According to HSE06 hybrid DFT, a calcium-on-hafnium substitution complexed with fluorine at an interstitial site in monoclinic HfO$_2$ (space group P2$_1$/c) (remark: Ca_Hf–F_i(-1) can rearrange into a lower defect; the host may rearrange around Ca_Hf–F_i(-1); Ca_Hf–F_i can rearrange into a lower defect; the host may rearrange around Ca_Hf(0); F_i(+1) can rearrange into a lower defect; F_i can rearrange into a lower defect) has a binding energy of the complex (Fermi level at the host's own trapped hole's level, positive = bound) of 0.34 eV.